Simulation summary

Formula & Space group & System & Method & Remark & Result \\
\hline
Na$_4$MgAu & No. 97 & -1.5% biaxial strain in the (110) plane & GGA-PBE & - & mean density of states in a window of roughly ±0.2 eV centred on E$_F$ 0.390 states/eV per atom; E(ε) − E(0) 1.692 meV atom⁻¹; avg. in-plane stress (+ = tension) -0.687 GPa \\
WMoSe$_2$Te$_2$ & No. 187 & -0.75% biaxial strain in the (0001) plane & PBE+D3(BJ) & doubtful & hole effective mass m$_h$* harmonically averaged over directions 0.596 m₀ \\
WSbI & P-6m2 & at 1.5 GPa & DFT-LDA & - & mean density of states in a window of roughly ±0.2 eV centred on E$_F$ 0.903 states/eV per atom \\
Ni4N & Pm-3m & +1% biaxial strain in the (110) plane & GGA-PBE & - & atomic volume 10.5 Å^3/atom \\
AlBN$_2$ & No. 160 & +1% biaxial strain in the (0001) plane & GGA-PBEsol & - & E(ε) − E(0) 2.768 meV atom⁻¹; avg. in-plane stress (+ = tension) 5.544 GPa \\
GeS & - & sheet, -1% biaxial strain in its plane & HSE06@PBE & - & theoretical smallest valence-to-conduction band gap at the same k-point 2.519 eV \\
VSnTe$_4$ & No. 156 & - & DFT-LDA & - & magnetization M 0.24 μ_B/atom \\
niobium dioxide (NbO$_2$) & No. 141 & -0.5% biaxial strain in the (001) plane & PBE+D3(BJ)-ATM & - & mean density of states in a window of roughly ±0.2 eV centred on E$_F$ 0.241 states/eV per atom; E(ε) − E(0) 1.248 meV atom⁻¹; avg. in-plane stress (+ = tension) -3.599 GPa \\
Si2CGe & P3m1 & -3.6% uniaxial strain along [0001], other dimensions held & DFT-LDA & without LO-TO splitting & top zone-centre optical mode 778 cm-1 \\
thallium bismuth sulfide (TlBiS$_2$) & No. 194 & - & DFT-LDA & - & single-crystal elastic constant C44 29.39 GPa; ν (Hill average) 0.300; isotropic aggregate V$_P$ 3.286 km s⁻¹; v$_t$ (polycrystal) 1.755 km s⁻¹; Θ$_D$ (elastic) 198.4 K \\
ZrMoS$_4$ & No. 187 & +1.6% uniaxial strain along [0001], other dimensions held & rSCAN & doubtful & mean density of states in a window of roughly ±0.2 eV centred on E$_F$ 0.136 states/eV per atom \\
ScIn$_2$AlN$_4$ & No. 5 & - & PET-OMat-S (machine-learned potential) & - & formation energy per atom -0.54 eV/atom \\
Mo2S3Se & P-3m1 & P-3m1 order with 20% unlike pairs & PBE+D3(BJ) & - & crystal density 5.691 g cm⁻³; avg. NN distance r$_{NN}$ 2.421 angstrom; length of lattice vector a 3.179 angstrom; cell parameter along the c axis 24.47 angstrom \\
ordered WSe$_{1.5}$S$_{0.5}$ & - & nanosheet, +3% uniaxial strain along a shortest lattice vector & GGA-PBEsol & - & EA 3.89 eV \\
ordered Sn$_{1.5}$Ge$_{0.5}$C & No. 156 & - & PET-OMat-S (machine-learned potential) & - & single-crystal elastic constant C44 35.09 GPa \\
Ta$_3$Pb$_3$C$_4$Ge$_2$ & No. 156 & - & r2SCAN+rVV10 & - & atomic volume 18.9 Å^3/atom \\